First-principles data

[rev-vdW-DF2] the reaction CHC* → CH* + C* on Mo(110) (remark: this method missed its lab check): energy barrier for the surface reaction from the adsorbed initial state = 1.32 eV
[RPBE//rev-vdW-DF2] the reaction RuH(PF2)(PF3)* → RuH(PF3)* + PF2* on Ru(0001) (remark: the barrier may be too low, as DFT didn't follow the whole path; an earlier saddle may be higher): energy barrier for the surface reaction from the adsorbed initial state = 0.79 eV
[RPBE//rev-vdW-DF2] decomposition of surface-bound RhH(CO)₂ to surface-bound Rh(CO)₂ and hydrogen adatom on Rh(111): energy barrier for the surface reaction from the adsorbed initial state = 0.20 eV
[r2SCAN+rVV10//rev-vdW-DF2] decomposition of surface-bound Ir(CH₂CHCH₂)₃ to surface-bound Ir(CH₂CHCH₂)₂(CH₂CCH₂) and hydrogen adatom on Ir(111) (remark: the same calculation in rev-vdW-DF2 missed its lab check): energy barrier for the surface reaction from the adsorbed initial state = 0.33 eV, transition-state energy relative to the gas-phase reactant = -1.38 eV
[RPBE//rev-vdW-DF2] reaction TiBr* → Ti* + Br* on Si-terminated C54-TiSi2(111) precovered with 8.8 Si per nm², slab area 1.36 × 10⁻¹⁴ cm² per cell: energy barrier for the surface reaction from the adsorbed initial state = 1.01 eV, activation barrier for the back reaction starting from separately adsorbed products = 0.19 eV, transition-state energy relative to that on the clean surface, both referenced to the gas phase = 0.04 eV